Calculated properties

Formula	Symmetry	System	Functional	Result
Pd5In3	Pbam, #55	+1% (010) biaxial strain	PBE	maximum first-shell Pd–neighbour separation r_max 3.379 Å; strain component in the direction normal to (010) -0.964 %
MnP-type PdSi	Pnma	+0.8% biaxial strain in the (010) plane	PBEsol	maximum first-shell Pd–neighbour separation r_max 2.892 Å; strain component in the direction normal to (010) -1.184 %
PdAuSn8	C222, #21	-1.5% (001) biaxial strain	r2SCAN	maximum first-shell Pd–neighbour separation r_max 2.807 Å; strain component in the direction normal to (001) 1.061 %
Ag2PdO2	Immm, #71	-	PBE	maximum first-shell Pd–neighbour separation r_max 2.061 Å